Computed values

At the MACE-MPA-0 (machine-learned potential) level, orthorhombic GaIn3Se4 (Cmmm) (remark: without LO-TO splitting) shows a maximum zone-center phonon frequency (no LO-TO splitting) of 127 cm-1. Experimentally, GeTe (R3m) has a highest zone-centre phonon of 122 cm⁻¹ (rhombohedral, A1 mode, Raman). At the rSCAN level, rhombohedral GeTe (remark: without LO-TO splitting) shows a maximum zone-center phonon frequency (no LO-TO splitting) of 161 cm-1. At the GGA-PBEsol level, tetragonal Ti2KCP (P4mm) (-0.75% equibiaxial strain in (110)) (remark: without LO-TO splitting) shows a maximum zone-center phonon frequency (no LO-TO splitting) of 601 cm-1. According to DFT-LDA, cubic Ir2Hf (Fd-3m) (remark: without LO-TO splitting) has a maximum zone-center phonon frequency (no LO-TO splitting) of 279 cm-1.